DFT results

Mn5 cluster on Mo(110), energetically preferred 3D or upright adsorption geometry
functional: r2SCAN+rVV10
shortest Mn-Mn distance in the cluster: 2.57 Å
shortest adsorbate–Mo(surface) distance: 2.54 Å
total Bader charge of the cluster: 0.60 e
sum of the Hirshfeld spin moments of the cluster atoms: 12.0 μ_B
adhesion energy relative to the free cluster frozen in its supported geometry (positive = bound): 11.17 eV